Calculated properties

ordered In0.5Ga0.5As0.75Sb0.25 (R3m, #160) | vdW-DF-C09 | calculated energy band gap: 0.00 eV
MgAlBF8 (Cm, #8) | DD-RSH-CAM | calculated energy band gap: 15.04 eV